Computed values

| formula | symmetry | theory | density-of-states mass of the electrons [mₑ] | density-of-states mass of the holes [mₑ] | electrons' least distance to the next band, among the states near their edge [eV] | electron mass in the lightest direction [mₑ] | electron mass in the heaviest direction [mₑ] | distance from the electrons' edge to the other spin's [eV] |
|---|---|---|---|---|---|---|---|---|
| orthorhombic CsPrTeCl2 | Pnma | r2SCAN+rVV10 | 1.26 | 2.51 | 0.00 | 0.37 | 6.66 | 0.00 |
| PbGaF7 | C2/m | r2SCAN+rVV10 | 0.60 | 10.80 | 1.89 | 0.53 | 0.74 | 0.00 |